With PBEsol, we obtain for orthorhombic Ti3MoCN (#44) a density of electronic states g(E) within roughly 0.2 eV on either side of the Fermi level of 0.481 states/eV per atom. Calculations on TiAl3-type NbGa3(100) surface (t_film = 5.7 Å) with PBEsol yield a surface energy γ of 1.8 J/m^2. Calculations on the (110) surface of LuAuSn (F-43m) (9.3 Å film) with r²SCAN+D3(BJ) yield an E_vac − E_F of 4.0 eV. With PBEsol, we obtain for a (10-10) surface slab of ZnTe (~11 Å thick, outermost Te replaced by Se) an ionization potential (IP) of 5.4 eV. With HSE06@PBE, we obtain for a (001) film of SiO2 (about 7 Å thick, with S for the outermost O) a theoretical smallest valence-to-conduction band gap at the same k-point of 4.163 eV. Calculations on a sheet of NbSSe (R3m) (2 layers) with PBE+D3(BJ) yield an energy of cleavage of 0.6 J/m^2. Measurements on SrCl2 (Fm-3m) find a band gap of 7.5 eV. Calculations on fluorite-type SrCl2 (#225) with PBEsol yield a theoretical largest energy gap near the Fermi level of 5.257 eV and a theoretical HOMO-LUMO gap of 5.257 eV. With PBEsol, we obtain for monoclinic AgGaSeTe(010) surface (#8) (t_film = 5.9 Å) (remark: doubtful: the cells may differ in a second way, such as a distortion that only some of them made, so their differences needn't come from the stated change) an E_vac − E_F of 4.7 eV. Calculations on orthorhombic Tl6SeI5 (#44) (distant dopant pair) with r2SCAN (remark: doubtful: it includes the strain energy of another functional's geometry) yield an E(pair) − E(isolated defects) of -0.258 eV. When AlAs (F-43m) is measured, the electron affinity is 3.5 eV (300 K). Calculations on wurtzite AlAs(11-20) surface (t_film = 10.0 Å) with r²SCAN+D3(BJ) yield an electron affinity of 3.8 eV. Calculations on tetragonal ordered Mg0.75Zn0.25O(110) surface (#123) (t_film = 8.5 Å) with PBE yield an ionization potential (IP) of 4.9 eV. Calculations on rhombohedral Co4AgPd3 (#166) with EAM (force field) yield a Debye temperature derived from elastic moduli of 341.9 K. Calculations on orthorhombic ordered Sn0.5Ge0.5O2(100) surface (#65) (t_film = 9.8 Å) with PBE0@PBE yield an electron affinity of 6.8 eV. Calculations on 4H-Ge(10-10) surface (hydrogen-terminated film, 6.9 Å thick) with r²SCAN+D3(BJ) yield an ionization potential (IP) of 4.6 eV. Measurements on Ga0.75Al0.25As (alloy, F-43m) find a band gap of 1.81 eV (film, 300 K, direct, reflectivity). Calculations on neutral arsenic on the gallium site (site 1 of 2) in orthorhombic ordered Ga0.75Al0.25As (#25) (simulation box of 32 atoms) with PBEsol yield a theoretical largest energy gap near the Fermi level of 0.201 eV and a theoretical HOMO-LUMO gap of 0.201 eV. Calculations on neutral titanium on the aluminum site (next to 8 Al and 4 Ti) in HfGa2-type TiAl2 (24-atom supercell, Al-rich conditions) with PBE yield a defect formation enthalpy ΔH_f of 1.9 eV. Calculations on trigonal PdTe2(11-20) surface (#164) (t_film = 6.1 Å) with PBEsol yield a ⟨d_NN⟩ of 2.620 Å, a film thickness measured between the outermost atomic centers of 3.842 Å and a smallest interatomic separation of 2.592 Å. With PBE, we obtain for rhombohedral ordered Ga0.8Al0.2Sb (#160) (remark: without LO-TO splitting) an ω_max(Γ) of 310 1/cm. Experimentally, bulk Bi2Te3 (R-3m) has a smallest direct gap of 0.18 eV. With HSE06@PBE, we obtain for an atomically thin sheet of rhombohedral Bi2Te3 (#166) (number of layers: 2) a theoretical smallest valence-to-conduction band gap at the same k-point of 0.860 eV. Calculations on tetragonal LiAlSi (#129) with PBE yield a theoretical E_gap of 0.0 eV. Calculations on monoclinic ScCu2InO4(010) surface (#12) (t_film = 6.5 Å) with HSEsol yield a theoretical smallest valence-to-conduction band gap at the same k-point of 2.118 eV. With PBEsol, we obtain for monoclinic NaScZn4N4 (#10) a minimum optical phonon frequency ω_min at the Γ point (imaginary modes negative) of -78.50 1/cm. Calculations on trigonal InGa2Al3P6 (#157) with PBE yield an empirical Vickers hardness estimate of 6.675 GPa, a longitudinal wave velocity of the polycrystalline aggregate of 6.381 km s⁻¹, a v_t (polycrystal) of 3.645 km s⁻¹ and a Debye temperature derived from elastic moduli of 432.5 K. Calculations on tetragonal CaC2(110) surface (t_film = 10.8 Å) with LAK (remark: doubtful: it includes the strain energy of another functional's geometry) yield a surface energy γ of 0.5 J/m^2.